Computed values

r²SCAN predicts that Mg2 Y13 [C2/m] has a crystallographic density Dx of 4.15 g cm⁻³, a ΔE vs. competing phases of 57 meV/atom, a cohesive energy (E_coh) of 3.79 eV per atom and a N(EF) of 1.08 per eV per atom.
r²SCAN gives Ga1 Hf4 Si1 [P4/mcc] a crystallographic density Dx of 11.79 g cm⁻³, a ΔE vs. competing phases of -2 meV/atom, a cohesive energy (E_coh) of 6.12 eV per atom and a N(EF) of 0.59 per eV per atom.
HSE06 gives Ca2GeO4 [Pbam] a net spin moment of 0.00 Bohr magnetons per atom.
r²SCAN predicts that TaMnB3 [Cmcm] has a V/N of 8.9 Å³/atom.